Computed values

Within r2SCAN+rVV10, the reaction Ru(dmbd)(CO)3 → Ru(dmbd)(CO)2* + CO (Ru(dmbd)(CO)3 = tricarbonyl(2,3-dimethylbutadiene)ruthenium) at a full inhibitor layer of acetylacetone (enol) (bound by Hacac + NH2* → C5H7O2* + NH3; 3.4 per nm²), less one molecule per cell, on a-Si$_3$N$_4$ with an areal density of 4.3 per nm² for NH$_2$ and 4.3 per nm² for NH (cell footprint 1.16 nm²) (remark: not checked against measurements; a higher saddle may lie on the way; a spectator ligand has slipped on or left its metal; from a constrained structure, not a true saddle; its edge-sharing tetrahedra may be unusually reactive; one patch of a glass that a learned potential made; the constraint may raise the top; the slab has a lower form; the true top may be higher) is found to have a transition-state energy relative to the separated reactants of 2.96 eV, an activation energy E$_a$ referenced to the adsorbed state of 3.74 eV and an E$_{TS}$(inhibited) − E$_{TS}$(uninhibited), each at its best site of 1.96 eV.